{"compound": "low-density a-InGaZnO4 model with ρ = 5.24 g·cm⁻³", "system": "In atom (bonded to 5 O at 2.06 to 2.25 Å), no defects, quench #7", "method": "HSE06 on r²SCAN geometries", "remark": "such values missed their lab check, which had only other elements; a learned potential made the glass", "C_Q(¹¹⁵In) [MHz]": 195}
{"compound": "non-crystalline In2O3", "system": "In atom (bonded to 6 O at 2.12 to 2.28 Å), no defects, quench #4", "method": "HSE06 on r²SCAN geometries", "remark": "such values missed their lab check, which had only other elements; a learned potential made the glass", "C_Q(¹¹⁵In) [MHz]": -151}